Task: estimate the DFT (LDA) result for the BaHfSe3(001) surface [No. 63] (13.0 Å thick film).
Answer: ionization potential 4.76 eV